crystal, symmetry, theory, result, experiment
strontium nitride, #206, DFT-r2SCAN, ΔH_f -0.66 eV per atom, Sr3N2 (phase not stated): formation enthalpy = -393 kJ/mol (298 K)
CoSbO2(PO4), P-1, r²SCAN+U+rVV10, maximum on-site magnetic moment 2.58 μ_B; magnetization 0.00 T; E(lowest non-FM order) − E(FM) -4 meV per magnetic atom, -